DFT results

With r2SCAN, we obtain for Sc3P2Te (Immm) a ratio of the second-greatest to the greatest of the three principal plasma energies of 0.95, a share of sunlight that a flat surface absorbs of 62 %, a transmittance of daylight through a film 10 nm thick of 43 %, a plasmonic quality −ε1/ε2 at 633 nm of 0.00, a reflectance at 633 nm of 33 % and a contrast of the reflectance between polarisations at 633 nm of 3 points.
Calculations on cubic Fe7Ni (Im-3m) with r2SCAN yield a ratio of the second-greatest to the greatest of the three principal plasma energies of 1, a share of sunlight that a flat surface absorbs of 37 %, a transmittance of daylight through a film 10 nm thick of 24 %, a plasmonic quality −ε1/ε2 at 633 nm of 0.19, a reflectance at 633 nm of 57 % and a contrast of the reflectance between polarisations at 633 nm of 0 points.
With r2SCAN, we obtain for tetragonal NdAuGa3 (I4mm) a ratio of the second-greatest to the greatest of the three principal plasma energies of 1, a share of sunlight that a flat surface absorbs of 38 %, a transmittance of daylight through a film 10 nm thick of 16 %, a plasmonic quality −ε1/ε2 at 300 nm of 0.56, a reflectance at 300 nm of 59 % and a contrast of the reflectance between polarisations at 300 nm of 3 points.
With r2SCAN, we obtain for orthorhombic ThFe2Al10 (Cmcm) a ratio of the second-greatest to the greatest of the three principal plasma energies of 0.95, a share of sunlight that a flat surface absorbs of 38 %, a transmittance of daylight through a film 10 nm thick of 11 %, a plasmonic quality −ε1/ε2 at 532 nm of 0.09, a reflectance at 532 nm of 63 % and a contrast of the reflectance between polarisations at 532 nm of 6 points.
With r2SCAN, we obtain for rhombohedral W3Mn20C6 (R-3m) a ratio of the second-greatest to the greatest of the three principal plasma energies of 1, a share of sunlight that a flat surface absorbs of 41 %, a transmittance of daylight through a film 200 nm thick of 0.00 %, a plasmonic quality −ε1/ε2 at 555 nm of 0.00, a reflectance at 555 nm of 57 % and a contrast of the reflectance between polarisations at 555 nm of 1 points.
Calculations on monoclinic Ta2Se (C2/m) with r2SCAN yield a ratio of the second-greatest to the greatest of the three principal plasma energies of 0.84, a share of sunlight that a flat surface absorbs of 44 %, a transmittance of daylight through a film 200 nm thick of 0.00 %, a plasmonic quality −ε1/ε2 at 555 nm of 0.00, a reflectance at 555 nm of 50 % and a contrast of the reflectance between polarisations at 555 nm of 7 points.
With r2SCAN, we obtain for tetragonal Ba7Bi3O2 (I4/mmm) a ratio of the second-greatest to the greatest of the three principal plasma energies of 1, a share of sunlight that a flat surface absorbs of 70 %, a transmittance of daylight through a film 10 nm thick of 47 %, a plasmonic quality −ε1/ε2 at 633 nm of 0.00, a reflectance at 633 nm of 30 % and a contrast of the reflectance between polarisations at 633 nm of 3 points.
With r2SCAN+rVV10, we obtain for tetragonal YCo2Si2 (I4/mmm) a ratio of the second-greatest to the greatest of the three principal plasma energies of 0.67, a share of sunlight that a flat surface absorbs of 45 %, a transmittance of daylight through a film 10 nm thick of 40 %, a plasmonic quality −ε1/ε2 at 633 nm of 0.19, a reflectance at 633 nm of 49 % and a contrast of the reflectance between polarisations at 633 nm of 24 points.
Calculations on orthorhombic MnGaAl (Amm2) with r2SCAN yield a ratio of the second-greatest to the greatest of the three principal plasma energies of 0.87, a share of sunlight that a flat surface absorbs of 51 %, a transmittance of daylight through a film 10 nm thick of 32.7 %, a plasmonic quality −ε1/ε2 at 555 nm of 0.00, a reflectance at 555 nm of 42 % and a contrast of the reflectance between polarisations at 555 nm of 4 points.
With r2SCAN+rVV10, we obtain for tetragonal V3Te2 (I4/mmm) a ratio of the second-greatest to the greatest of the three principal plasma energies of 0.98, a share of sunlight that a flat surface absorbs of 48 %, a transmittance of daylight through a film 10 nm thick of 22 %, a plasmonic quality −ε1/ε2 at 633 nm of 0.00, a reflectance at 633 nm of 52 % and a contrast of the reflectance between polarisations at 633 nm of 5 points.
Calculations on VIr5 (Cmmm) with r2SCAN yield a ratio of the second-greatest to the greatest of the three principal plasma energies of 0.91, a share of sunlight that a flat surface absorbs of 26 %, a transmittance of daylight through a film 200 nm thick of 0.00 %, a plasmonic quality −ε1/ε2 at 555 nm of 0.33, a reflectance at 555 nm of 70 % and a contrast of the reflectance between polarisations at 555 nm of 2 points.
With r2SCAN, we obtain for orthorhombic Sc3NiC4 (Immm) a ratio of the second-greatest to the greatest of the three principal plasma energies of 0.82, a share of sunlight that a flat surface absorbs of 52 %, a transmittance of daylight through a film 10 nm thick of 45 %, a plasmonic quality −ε1/ε2 at 633 nm of 0.16, a reflectance at 633 nm of 46 % and a contrast of the reflectance between polarisations at 633 nm of 49 points.
With r2SCAN, we obtain for Sc4BSe3 (R-3m) a ratio of the second-greatest to the greatest of the three principal plasma energies of 1, a share of sunlight that a flat surface absorbs of 54 %, a transmittance of daylight through a film 10 nm thick of 55 %, a plasmonic quality −ε1/ε2 at 633 nm of 0.28, a reflectance at 633 nm of 46 % and a contrast of the reflectance between polarisations at 633 nm of 15 points.
With r2SCAN+rVV10, we obtain for BaPdIn2 (Cmcm) a ratio of the second-greatest to the greatest of the three principal plasma energies of 0.93, a share of sunlight that a flat surface absorbs of 41 %, a transmittance of daylight through a film 10 nm thick of 32 %, a plasmonic quality −ε1/ε2 at 633 nm of 0.20, a reflectance at 633 nm of 51 % and a contrast of the reflectance between polarisations at 633 nm of 16 points.
With r2SCAN, we obtain for hexagonal Zr9Cr4Fe (P6_3/mmc) a ratio of the second-greatest to the greatest of the three principal plasma energies of 0.82, a share of sunlight that a flat surface absorbs of 40 %, a transmittance of daylight through a film 200 nm thick of 0.00 %, a plasmonic quality −ε1/ε2 at 555 nm of 0.11, a reflectance at 555 nm of 57 % and a contrast of the reflectance between polarisations at 555 nm of 0 points.
Calculations on orthorhombic Fe5CoGa2 (Pbam) with r2SCAN yield a ratio of the second-greatest to the greatest of the three principal plasma energies of 1, a share of sunlight that a flat surface absorbs of 35 %, a transmittance of daylight through a film 10 nm thick of 21 %, a plasmonic quality −ε1/ε2 at 633 nm of 0.40, a reflectance at 633 nm of 65 % and a contrast of the reflectance between polarisations at 633 nm of 2 points.
With r2SCAN, we obtain for monoclinic KCuMnSe3 (P2_1/m) a ratio of the second-greatest to the greatest of the three principal plasma energies of 0.68, a share of sunlight that a flat surface absorbs of 70 %, a transmittance of daylight through a film 10 nm thick of 56 %, a plasmonic quality −ε1/ε2 at 633 nm of 0.00, a reflectance at 633 nm of 25 % and a contrast of the reflectance between polarisations at 633 nm of 11 points.
Calculations on cubic V6FeGe (Pm-3) with r2SCAN yield a ratio of the second-greatest to the greatest of the three principal plasma energies of 1, a share of sunlight that a flat surface absorbs of 34 %, a transmittance of daylight through a film 200 nm thick of 0.00 %, a plasmonic quality −ε1/ε2 at 555 nm of 0.17, a reflectance at 555 nm of 62 % and a contrast of the reflectance between polarisations at 555 nm of 0 points.
With r2SCAN, we obtain for cubic Y4Ir7Ge6 (Im-3m) a ratio of the second-greatest to the greatest of the three principal plasma energies of 1, a share of sunlight that a flat surface absorbs of 54 %, a transmittance of daylight through a film 10 nm thick of 18 %, a plasmonic quality −ε1/ε2 at 633 nm of 0.00, a reflectance at 633 nm of 48 % and a contrast of the reflectance between polarisations at 633 nm of 0 points.
With r2SCAN, we obtain for orthorhombic Nb2BC (Cmcm) a ratio of the second-greatest to the greatest of the three principal plasma energies of 0.97, a share of sunlight that a flat surface absorbs of 45 %, a transmittance of daylight through a film 200 nm thick of 0.00 %, a plasmonic quality −ε1/ε2 at 555 nm of 0.00, a reflectance at 555 nm of 50 % and a contrast of the reflectance between polarisations at 555 nm of 12 points.
Calculations on trigonal Bi2In2Te5 (P-3m1) with r2SCAN yield a ratio of the second-greatest to the greatest of the three principal plasma energies of 1, a share of sunlight that a flat surface absorbs of 39 %, a transmittance of daylight through a film 10 nm thick of 14 %, a plasmonic quality −ε1/ε2 at 633 nm of 0.00, a reflectance at 633 nm of 59 % and a contrast of the reflectance between polarisations at 633 nm of 0 points.
With r2SCAN, we obtain for orthorhombic MgPd2Si (Cmcm) a ratio of the second-greatest to the greatest of the three principal plasma energies of 0.84, a share of sunlight that a flat surface absorbs of 40 %, a transmittance of daylight through a film 10 nm thick of 27 %, a plasmonic quality −ε1/ε2 at 633 nm of 0.28, a reflectance at 633 nm of 61 % and a contrast of the reflectance between polarisations at 633 nm of 8 points.
With r2SCAN, we obtain for NiGaSn (F-43m) a ratio of the second-greatest to the greatest of the three principal plasma energies of 1, a share of sunlight that a flat surface absorbs of 34 %, a transmittance of daylight through a film 200 nm thick of 0.00 %, a plasmonic quality −ε1/ε2 at 555 nm of 0.00, a reflectance at 555 nm of 58 % and a contrast of the reflectance between polarisations at 555 nm of 0 points.
With r2SCAN, we obtain for hexagonal ThAuSi (P-6m2) a ratio of the second-greatest to the greatest of the three principal plasma energies of 0.89, a share of sunlight that a flat surface absorbs of 52 %, a transmittance of daylight through a film 200 nm thick of 0.00 %, a plasmonic quality −ε1/ε2 at 555 nm of 0.00, a reflectance at 555 nm of 46 % and a contrast of the reflectance between polarisations at 555 nm of 7 points.